| formula | symmetry | method | resistivity at 300 K [μΩ cm] |
|---|---|---|---|
| TaVW4Mo2 | P-4m2 | GGA-PBEsol | 5 |